DFT results

HSE06 predicts that a Bi dopant on a B site (Bi_B) in zinc-blende BAs (Δμ_i = 0 for all elements, relative to the elemental phases) (remark: not checked against measurements) has a formation energy with the Fermi level at midgap of 6.26 eV, a most stable charge state with the Fermi level at midgap of 1 e, a formation energy E_f of the defect with charge +2 for a Fermi level at the top of the valence band of 4.67 eV, a formation energy E_f of the defect with charge +1 for a Fermi level at the top of the valence band of 5.35 eV and a formation energy E_f of the defect with charge 0 for a Fermi level at the top of the valence band of 6.48 eV. rev-vdW-DF2 with HSE06 band edges predicts that a Ce dopant on a Ti site (Ce_Ti) in tetragonal BaTiO3 (Δμ_i = 0 for all elements, relative to the elemental phases) (remark: the perfect host is probably unstable at 0 K; not checked against measurements) has a formation energy with the Fermi level at midgap of 0.79 eV and a most stable charge state with the Fermi level at midgap of 0.00 e. r2SCAN with HSE06 band edges gives a Mg interstitial (Mg_i) in Ga3AlP4 (#215) (chemically ordered alloy, elemental reservoirs (Δμ_i = 0 for all species)) (remark: a lower state may be missing; not checked against measurements) a formation energy with the Fermi level at midgap of 1.60 eV and a most stable charge state with the Fermi level at midgap of 2 e. rev-vdW-DF2 with HSE06 band edges gives a Br dopant on an O site (Br_O) in cubic La2O3 (#206) (Δμ_i = 0 for all elements, relative to the elemental phases) (remark: not converged with the cell's size; not checked against measurements) a formation energy with the Fermi level at midgap of 3.17 eV and a most stable charge state with the Fermi level at midgap of 1 e. HSE06 gives C on S's site in stibnite Sb2S3 (Pnma) (on the 4c site with 3 Sb neighbours at a mean 2.72 Å, with the pure elements as reservoirs) (remark: not checked against measurements) a formation energy with the Fermi level at midgap of 3.87 eV, a most stable charge state with the Fermi level at midgap of 2 e, a formation energy E_f of the defect with charge +2 for a Fermi level at the top of the valence band of 2.03 eV, a formation energy E_f of the defect with charge 0 for a Fermi level at the top of the valence band of 3.89 eV and a formation energy E_f of the defect with charge -2 for a Fermi level at the top of the valence band of 5.84 eV. r2SCAN+rVV10 with HSE06 band edges predicts that a Ca dopant on an As site (Ca_As) in α-As2Se3 (at the 4e position coordinated by 3 Se atoms, mean bond length 2.42 Å, using elemental reservoirs) (remark: not checked against measurements) has a formation energy with the Fermi level at midgap of -3.05 eV and a most stable charge state with the Fermi level at midgap of -1 e. HSE06 gives interstitial Fe in ZrO2 (Pca21) (with the pure elements as reservoirs) (remark: a lower state may be missing; a hybrid suits this metal reservoir poorly; not checked against measurements) a formation energy with the Fermi level at midgap of 2.17 eV, a most stable charge state with the Fermi level at midgap of 2 e, a formation energy E_f of the defect with charge +4 for a Fermi level at the top of the valence band of -6.48 eV, a formation energy E_f of the defect with charge +3 for a Fermi level at the top of the valence band of -5.42 eV, a formation energy E_f of the defect with charge +2 for a Fermi level at the top of the valence band of -3.35 eV and a formation energy E_f of the defect with charge +1 for a Fermi level at the top of the valence band of -0.30 eV. rev-vdW-DF2 with HSE06 band edges gives vanadium (V, which isn't a vacancy) on In's site in InAl7N8 (Cm) (an ordered alloy, with the pure elements as reservoirs) (remark: not checked against measurements) a formation energy with the Fermi level at midgap of -1.89 eV and a most stable charge state with the Fermi level at midgap of 1 e.